First-principles data

According to DFT (PBEsol), marcasite-type NiSb2 has a density of states within about 0.2 eV of the Fermi level of 0.411 states/eV per atom. According to DFT-LDA, a neutral H vacancy defect (v_H) in cubic perovskite MgRbH3 (40 atoms per supercell) has a net spin moment of the cell of 0.961 μB and a largest spin moment on one atom of 0.035 μB. According to r2SCAN meta-GGA, the (111) surface of Fe [Fm-3m] (11.8 Å film) (remark: doubtful) has a work function of 5.21 eV. As measured, Fe (bcc, Im-3m) has a work function of 4.81 eV (single crystal, (111) face, photoemission). At the DFT (PBEsol) level, the (11-20) facet of wurtzite GaP [P6_3mc, no. 186] (film 3.8 angstroms in thickness) shows a mean distance to the nearest neighbour of 2.281 Å, a distance between the film's outermost nuclei of 2.279 Å and a shortest distance between two atoms of 2.281 Å. According to PBE+rVV10L, the (110) facet of LaNaO2 [I4_1/amd, no. 141] (film 10.2 angstroms in thickness) (remark: doubtful: it includes the strain energy of another functional's geometry) has a surface energy of 1.28 J/m². At the MACE-MPA-0 (machine-learned potential) level, Sn2ZrPb3O9 [Cm, no. 8] shows a formation energy of -1.89 eV per atom. At the DFT (PBEsol) level, the (11-20) facet of α-GeTe (film 12.5 angstroms in thickness) shows a surface energy of 0.34 J/m². At the DFT (PBEsol) level, a neutral Sn vacancy in rutile SnO2 [P42/mnm] (under +3% of biaxial strain in the (001) plane, 24-atom cell) shows a net spin moment of the cell of 3.999 μB and a largest spin moment on one atom of 0.605 μB. According to DFT-LDA, the (110) surface of rock-salt ScN [Fm-3m] (6.3 Å film) has a calculated smallest direct gap of 1.018 eV. Measurements on bulk ScN (rock-salt, Fm-3m) find a smallest direct gap of 2.1 eV. According to r2SCAN meta-GGA, Si2CGe [Pmm2, no. 25] has a density of states within about 0.4 eV of the Fermi level of 0.151 states/eV per atom. According to DFT (PBEsol), SrSnO2 [P21/c] has a mean distance from Sr to its 6 nearest neighbours of 2.644 Å. According to RPBE, a nanosheet of ordered WSe1.5S0.5 [Cm, no. 8] (2-layer slab) (remark: doubtful) has an electron affinity of 3.91 eV. According to DFT (PBEsol), InY3N4 [Pm-3m, no. 221] has a volume of 14.0 Å³ per atom. At the DFT (PBE) level, CoRhV2Ge2 [Pmn2_1, no. 31] shows a density of states within about 0.4 eV of the Fermi level of 0.932 states/eV per atom. According to DFT (PBEsol), the (110) surface of Heusler MnRh2Sn [Fm-3m] (8.8 Å film) has a surface energy of 1.62 J/m². At the DFT (PBE) level, the (11-20) facet of Hg2Cd3S3Se2 [R3m, no. 160] (film 6.4 angstroms in thickness) shows a calculated smallest direct gap of 1.202 eV.